DFT results

O adsorbed on clean RuAl(110), coverage 12.0 nm⁻², surface unit cell of 1.00 nm²
functional: r2SCAN+rVV10
remark: a rebuilt layer, which a real surface needn't reach; r2SCAN+rVV10's magnetism here may be an artefact
mean net Bader charge on added O coordinated to 3 Al and lying more than 0.6 Å below at least one of them: -1.76 e
average O-Al bond length for added O bonded to 3 Al (at least one of them more than 0.6 Å above the O): 1.820 angstrom

CaF2 (space group Fm-3m), Cu migration by the interstitial mechanism, path: the lowest for long-range travel, charge +2
functional: HSE06 hybrid DFT
remark: a rival form or path lies close; not checked against measurements
activation volume for migration (positive when the barrier increases with pressure): 12.6 Å3

amorphous oxide with a metal composition of In:Ga:Zn = 1:2:1, 99 O atoms, quenched sample no. 8, free of defects
functional: r2SCAN meta-GGA
remark: not checked against measurements; a learned potential made the glass
standard deviation of the initial-state O 1s core-level shift across atoms: 0.34 eV
initial-state min(EB) − ⟨EB⟩ for O 1s: -0.75 eV
maximum initial-state O 1s binding-energy shift relative to the mean over these atoms: 0.93 eV

amorphous In-Ga-Zn oxide (In:Ga:Zn = 2:1:3), Zn atom (with a share of the trapped electrons; neighbours O at 1.89, 1.94 and 2.10 Å; nearest metal Zn at 2.44 Å; 2.51 Å from the defect) at interstitial H (charge -1; as a hydroxyl; nearest metals Zn at 2.5 Å, Ga at 2.7 Å, Zn at 2.7 Å, In at 2.9 Å and In at 2.9 Å)
functional: HSE06 on r2SCAN geometries
remark: such values missed their lab check; a learned potential made the glass; it may ionize in a larger cell; metals trap two of the electrons, and in HSE06 such forms are almost never as stable as charge +1; includes a lasting rearrangement of the glass
electric quadrupole interaction constant C_Q(⁶⁷Zn): 22.1 MHz
quadrupole asymmetry parameter η: 0.46